DFT results

Formula & System & Method & Remark & Result \\
\hline
Cu(111) slab, initially bare, with Br surface coverage of 4.6 atoms per square nanometre & reaction Br(g) → Br(surface), surface unit cell of 0.66 nm² & RPBE//r²SCAN+rVV10 & r2SCAN+rVV10 missed its lab check & ΔEr averaged over coverage from 0 to this value -2.46 eV \\
initially bare Ir(111), after adsorbing 23.6 F per nm² & reaction 1/2 F2(g) → F(surface), 0.76 nm² cell & r²SCAN+rVV10 & this method missed its lab check; a rebuilt layer, which a real surface needn't reach & ΔEr averaged over coverage from 0 to this value -2.31 eV; mean differential reaction energy over the coverage step from 15.7 per nm² to this coverage -1.68 eV \\
Cl-substituted α-Al2O3(0001) (initially bare, 7.3 O replaced per nm², 2 Cl per replaced O) & reaction O(surface) + Cl2(g) → 2 Cl(surface) + 1/2 O2(g), surface unit cell of 1.37 nm² & rev-vdW-DF2//r²SCAN+rVV10 & not checked against measurements; a rebuilt layer, which a real surface needn't reach & ΔEr averaged over coverage from 0 to this value 0.21 eV \\
hydrogen-terminated (100) surface of Si0.5Ge0.5 in the 2×1 reconstruction, each dimer atom singly capped, following adsorption of 0.8 oxygen atoms per square nanometer & reaction H2O(g) → O(surface) + H2(g), surface unit cell of 1.23 nm² & rev-vdW-DF2//r²SCAN+rVV10 & r2SCAN+rVV10 missed its lab check on metals; a rebuilt layer, which a real surface needn't reach; one random arrangement of the alloy & ΔEr averaged over coverage from 0 to this value -1.03 eV \\
Si(100)-(2×1):H (one H on each dimer atom) with 3.4 H per nm² replaced by Br & reaction H(surface) + HBr(g) → Br(surface) + H2(g), surface unit cell of 1.18 nm² & r²SCAN+rVV10 & this method missed its lab check on metals & ΔEr averaged over coverage from 0 to this value -0.91 eV; mean differential reaction energy over the coverage step from 1.7 per nm² to this coverage -0.91 eV \\
originally bare AlN(10-10) in which 4.3 N per nm² were replaced by 3 Br apiece & reaction N(surface) + 3 HBr(g) → 3 Br(surface) + NH3(g), surface unit cell of 0.93 nm² & r²SCAN+rVV10 & not checked against measurements; a rebuilt layer, which a real surface needn't reach & ΔEr averaged over coverage from 0 to this value -3.28 eV; mean differential reaction energy over the coverage step from 3.2 per nm² to this coverage -1.31 eV \\
initially bare NiAl(110), after adsorbing 13.0 N per nm² & reaction 1/2 N2(g) → N(surface), 0.92 nm² cell & r²SCAN+rVV10 & this method missed its lab check; a rebuilt layer, which a real surface needn't reach & ΔEr averaged over coverage from 0 to this value -0.65 eV; mean differential reaction energy over the coverage step from 8.7 per nm² to this coverage -1.09 eV \\
Al(111) slab, initially bare, with O surface coverage of 14.5 atoms per square nanometre & reaction H2O(g) → O(surface) + H2(g), surface unit cell of 0.83 nm² & RPBE//r²SCAN+rVV10 & r2SCAN+rVV10 missed its lab check & ΔEr averaged over coverage from 0 to this value -1.90 eV \\
restructured bare (0001)-oriented beta-Si3N4 surface after exchanging 2.0 × 10¹⁴ N atoms/cm² for 3 Cl apiece & reaction N(surface) + 3 HCl(g) → 3 Cl(surface) + NH3(g), surface unit cell of 1.50 nm² & RPA@PBEsol//r²SCAN+rVV10 & not checked against measurements; a rebuilt layer, which a real surface needn't reach; its edge-sharing tetrahedra may be unusually reactive & ΔEr averaged over coverage from 0 to this value -7.27 eV \\
Ru(0001) slab, initially bare, with Cl surface coverage of 7.9 atoms per square nanometre & reaction HCl(g) → Cl(surface) + 1/2 H2(g), surface unit cell of 0.76 nm² & rev-vdW-DF2//r²SCAN+rVV10 & r2SCAN+rVV10 missed its lab check & ΔEr averaged over coverage from 0 to this value -1.37 eV \\
low-quartz SiO2(0001), initially bare with surface Si-O-Si linkages, after 7.0 O per square nanometer are each substituted with 2 Cl & reaction O(surface) + 2 HCl(g) → 2 Cl(surface) + H2O(g), surface unit cell of 1.44 nm² & RPA@PBEsol//r²SCAN+rVV10 & not checked against measurements; a rebuilt layer, which a real surface needn't reach & ΔEr averaged over coverage from 0 to this value 0.26 eV \\
HCl-adsorbed hydroxylated β-Ga2O3(010) (1.5 HCl/nm² on a surface with 5.8 terminal and 5.8 bridging OH/nm²) & reaction HCl(g) → HCl(surface, split or whole), surface unit cell of 1.37 nm² & rev-vdW-DF2//r²SCAN+rVV10 & not checked against measurements & ΔEr averaged over coverage from 0 to this value -1.40 eV; mean differential reaction energy over the coverage step from 0.7 per nm² to this coverage -1.41 eV \\
surface obtained from bare a-HfO2 by exchanging 2.5 O per nm² for 2 F apiece & reaction O(surface) + F2(g) → 2 F(surface) + 1/2 O2(g), surface unit cell of 1.20 nm² & RPBE//r²SCAN+rVV10 & not checked against measurements; a rebuilt layer, which a real surface needn't reach; one patch of a glass that a learned potential made & ΔEr averaged over coverage from 0 to this value -5.01 eV \\
hydroxyl-terminated anatase-phase TiO2(001) carrying 4.7 singly coordinated OH groups per nm², after 4.7 OH groups per nm² were each replaced by one Cl & reaction OH(surface) + 1/2 Cl2(g) → Cl(surface) + 1/2 O2(g) + 1/2 H2(g), surface unit cell of 1.28 nm² & rev-vdW-DF2//r²SCAN+rVV10 & not checked against measurements & ΔEr averaged over coverage from 0 to this value 1.58 eV \\
I-covered RuAl(110) at a coverage of 1.0 I atoms/nm², starting from the clean surface & reaction I(g) → I(surface), surface unit cell of 1.00 nm² & rev-vdW-DF2//r²SCAN+rVV10 & r2SCAN+rVV10 missed its lab check; its electronic state is in doubt; r2SCAN+rVV10's magnetism here may be an artefact & ΔEr averaged over coverage from 0 to this value -3.25 eV \\
Br-adsorbed Ge(100) (θ = 9.4 Br/nm², clean starting surface: p(2×2), buckled dimers) & reaction Br(g) → Br(surface), surface unit cell of 1.28 nm² & HSE06//r²SCAN+rVV10 & r2SCAN+rVV10 missed its lab check on metals; a rebuilt layer, which a real surface needn't reach & ΔEr averaged over coverage from 0 to this value -2.47 eV \\